First-principles data

Q: What does HSE06 give for Mo replacing W in Co2FeW in #123 (1/8 substitution)?
A: The density of states within about 0.4 eV of the Fermi level is 0.293 states/eV per atom.

Q: What does r2SCAN+SOC give for Zn substituting for Cu in CaY2Cu in P4/mmm (1 in 8)?
A: The density of states within about 0.4 eV of the Fermi level is 1.033 states/eV per atom.

Task: estimate the PBEsol result for Cd replacing Ga (11-fold site) in Ga2Co in #11 (1/24 substitution).
Answer: density of states within about 0.4 eV of the Fermi level 0.444 states/eV per atom

Q: What does r2SCAN give for Zr replacing Cu in Cu2La2O5 in #55 (1/8 substitution)?
A: The density of states within about 0.4 eV of the Fermi level is 0.205 states/eV per atom.